{"compound": "monoclinic Rb₂ZnPH", "space_group": "P2₁/m", "method": "r2SCAN with spin–orbit coupling", "r2SCAN-calculated gap including spin-orbit effects [eV]": 2.15}
{"compound": "trigonal Rb₃AcV₂O₈", "space_group": "P-3m1", "method": "r2SCAN with spin–orbit coupling", "r2SCAN-calculated gap including spin-orbit effects [eV]": 3.95}
{"compound": "rhombohedral NaPaS₃", "space_group": "R-3", "method": "r2SCAN with spin–orbit coupling", "r2SCAN-calculated gap including spin-orbit effects [eV]": 2.09}
{"compound": "tetragonal ordered RaBr₀.₅Cl₁.₅", "space_group": "P-4m2", "method": "r2SCAN with spin–orbit coupling", "r2SCAN-calculated gap including spin-orbit effects [eV]": 5.30}